formula  space group  case  functional  volume [Å³ per atom]
ordered GaP₀.₇₅As₀.₂₅  Cm, No. 8  +1.5% uniaxial strain along [010]  PET-OMAD-S (machine-learned potential)  20.9
HfVO₄  Pmn2₁, No. 31  -  MACE-MPA-0 (machine-learned potential)  13.0